DFT results

Calculations on a (100) slab of ZrHgS₂ (C2/c, monoclinic) (thickness t = 6.2 Å) with HISS (remark: doubtful: it includes the strain energy of another functional's geometry) yield a surface energy of 0.4 J m-2.
Calculations on a (110) slab of CdSn₃Se₄ (P4/mmm, tetragonal) (thickness t = 11.8 Å) with BLYP (remark: doubtful: it includes the strain energy of another functional's geometry) yield a surface energy of 0.1 J m-2.
Calculations on a slab model of the (101) surface of MgSc₄Ag (approx. thickness 13 Å, Zr instead of the outermost Sc) with EV93 yield an electron work function of 3.0 eV.
With r²SCAN+rVV10, we obtain for a Zr atom occupying an Al lattice site (site 1 of 2) in SrAl₄O₇ (C2/c, monoclinic) (on 1 of 8 sublattice sites) a net spin magnetisation per cell of 1 μB.